Computed values

formula; space group; theory; result
monoclinic Ca2MgTeO6; P21/c, #14; HSE06; calculated direct band gap 5.34 eV
trigonal KSnSbI6; P312, #149; HSE06; calculated direct band gap 2.59 eV
CdMnV2O6; P21/m; PBE+U; calculated direct band gap 2.14 eV
SrSnN2; I-42d; HSE06; "calculated direct band gap 2.26 eV; D_calc 5.73 g/cc"
tetragonal SnH4; I-42m, #121; rev-vdW-DF2; calculated direct band gap 5.40 eV
rhombohedral La3SbSe3; R3c, #161; HSE06; calculated direct band gap 1.01 eV
monoclinic NaLiB2O4; P21/c, #14; r²SCAN+rVV10; calculated direct band gap 6.00 eV
orthorhombic Mn2TlAsTe; Cmcm, #63; r2SCAN; calculated direct band gap 0.98 eV
orthorhombic ordered Rb0.2Li0.8F; Cmcm, #63; r²SCAN0; "calculated direct band gap 10.16 eV; D_calc 3.30 g/cc; formation energy ΔE_cp relative to the most competing phases 34 meV/atom"
trigonal Li3LaAs2; P-3m1, #164; HSE06; calculated direct band gap 1.36 eV
orthorhombic RbLaHf2O6; Amm2, #38; HSEsol; "calculated direct band gap 5.19 eV; D_calc 8.19 g/cc"
LiSrCl3; P63/m; HSE06; calculated direct band gap 6.99 eV